{"compound": "an O vacancy near the interface of orthorhombic Hf0.5Zr0.5O2(100) on amorphous Al2O3", "system": "4.6 Å into the orthorhombic Hf0.5Zr0.5O2 from interface 2, at a site bonded to 1 Hf + 2 Zr", "method": "TASK", "remark": "one site in one model; a metastable level in HSE06; the same calculation in HSE06 missed its lab check", "CTL (0/-1) relative to the o-Hf0.5Zr0.5O2 VBM [eV]": 4.80, "CTL (-1/-2) relative to the o-Hf0.5Zr0.5O2 VBM [eV]": 4.70}